Simulation summary

monoclinic ZrO$_{2}$($\bar{1}$11) hydroxylated to 4.5 bridged OH groups/nm², surface Zr atom (bonded to 6 O, and to O of the adsorbate; 1.5 Å below the adsorbate-free surface's top heavy atom; one of 2 alike) beside reacted 2,2,6,6-tetramethyl-3,5-heptanedione (enol) (split into C11H19O2 (on Zr) and H (on O)), θ = 0.56 nm⁻² by r2SCAN ΔSCF on r2SCAN+rVV10 geometries (remark: its lab check passed, but had no case like this; other products may be lower; less sure for a transition metal in a compound) -> core-level Zr 3d5/2 binding-energy shift (relative to the substrate's own line) 0.01 eV, initial-state part of the Zr 3d5/2 shift (relative to the substrate's own line) -0.02 eV, final-state (screening) part of the Zr 3d5/2 shift (relative to the substrate's own line) 0.03 eV